Calculated properties

[DFT (PBEsol)] Ba2FeVO6 in Pmm2, #25, -1.5% (100) biaxial strain: N(E) within ~0.2 eV of EF = 0.264 states/eV per atom, spin polarization near the Fermi level = -37.74 %, highest spin moment of any atom = 2.907 Bohr magnetons, mean in-plane stress σ∥ (positive = tensile) = -2.334 GPa